1. orthorhombic IrNi5 [Amm2, #38]: PBEsol bulk modulus K 245 GPa